Simulation summary

When BaZnO2 in P3121, No. 152 is calculated with r2SCANh, the enthalpy of formation is -2.28 eV per atom.